Calculated properties

compound, symmetry, system, functional, remark, γ_surf [J m-2], measured
2H delafossite CuGaO2, -, "(10-10)-oriented surface, 5.1 Å thick layer", PET-MAD-S 1.6 (machine-learned potential), -, 0.82, -
KO3Br, R3m, "(11-20)-oriented surface, 5.9 Å thick layer", GGA-PBEsol, -, 0.16, -
cubic InP, F-43m, "(110)-oriented surface, 8.4 Å thick layer", RPBE+D3(BJ), doubtful: it includes the strain energy of another functional's geometry, 0.96, "surface energy = 0.86 J/m² (single crystal, (110) face, indentation bend fracture)"
CoNiSi4, Pmmn, "(100)-oriented surface, 3.8 Å thick layer", PET-OMat-S (machine-learned potential), -, 1.45, -
HfZrO4, P21, "(100) surface, 10.1 Å film", r²SCAN, doubtful: it includes the strain energy of another functional's geometry, 2.04, -
LiPbOI, C2/m, "(010)-oriented surface, 8.1 Å thick layer", r²SCAN+rVV10, doubtful: it includes the strain energy of another functional's geometry, 0.34, -
TiW4, C2/m, "(100)-oriented surface, 12.8 Å thick layer", GGA-PBEsol, -, 3.69, -
NiCuIn, P3m1, "(11-20) surface, 4.3 Å film", LDA, doubtful: it includes the strain energy of another functional's geometry, 1.46, -
Pd3Cu, I4/mmm, "(100)-oriented surface, 7.6 Å thick layer", MACE-MPA-0 (machine-learned potential), -, 1.53, -
chalcopyrite CuGaS2, -, "(110)-oriented surface, 5.6 Å thick layer", GGA-PBEsol, -, 0.53, -
NaCl-type HfC, -, "(110)-oriented surface, 6.5 Å thick layer", GGA-PBE, doubtful: it includes the strain energy of another functional's geometry, 3.70, "HfC (phase not stated): mean surface energy = 2.13 J/m² (1723 K, multiphase equilibrium)"
WMoN, R3m, "(11-20)-oriented surface, 7.2 Å thick layer", r²SCAN, doubtful: it includes the strain energy of another functional's geometry, 3.10, -
fcc Au, -, "(111)-oriented surface, 14.2 Å thick layer", GGA-PBE, doubtful: it includes the strain energy of another functional's geometry, 0.68, Au (Fm-3m): mean surface energy = 1.39 J/m² (at the melting point)
wurtzite GaAs, -, "(11-20)-oriented surface, 10.2 Å thick layer", RPBE, doubtful: it includes the strain energy of another functional's geometry, 0.40, "GaAs (F-43m): surface energy = 0.76 J/m² ((110) face, fracture surface energy)"
Y2AlSi2, Immm, "(100)-oriented surface, 8.2 Å thick layer", GGA-PBEsol, doubtful: it includes the strain energy of another functional's geometry, 1.65, -
Ta2WMoSi8, Cmm2, "(010)-oriented surface, 8.0 Å thick layer", PET-OMat-S (machine-learned potential), -, 2.06, -